Calculated properties

Mo(NMe2)4 adsorbed on amorphous SiO2 with 4.1 F per nm², non-dissociative adsorption, θ = 0.69 nm⁻² / r²SCAN+rVV10 (remark: one small patch, and a learned potential made the glass; the surface is metastable, as it has a lower form; at best metastable, as a reacted form is lower in r2SCAN+rVV10) / deformation energy of the surface: 2.02 eV / deformation energy of the adsorbate: 0.93 eV / interaction energy of the deformed adsorbate and surface: -3.76 eV / nonlocal dispersion term of the adsorption energy: -0.70 eV